DFT results

According to DFT-HSE06, a Si dangling bond (backed by one Ge, one O and one Si) with added H near the interface of SiO2 on Si0.5Ge0.5(001) strained to Si (0.7 Å into the Si0.5Ge0.5 from interface 2) (remark: one site in one model; a lower structure may be missing; this method missed its lab check) has a binding energy (positive if bound) relative to interstitial H 8.4 Å into the Si0.5Ge0.5 (Fermi level at the VBM of Si0.5Ge0.5) of 2.27 eV, a binding energy (positive if bound) relative to interstitial H 8.4 Å into the Si0.5Ge0.5 (Fermi level at mid-gap of Si0.5Ge0.5) of 2.48 eV and a binding energy (positive if bound) relative to interstitial H 8.4 Å into the Si0.5Ge0.5 (Fermi level at the CBM of Si0.5Ge0.5) of 2.11 eV.